Calculated properties

r²SCAN+rVV10 run on FeSeS in No. 31 finished: bulk modulus = 143 GPa
r²SCAN run on Zr3SnO in No. 63 finished: bulk modulus = 145 GPa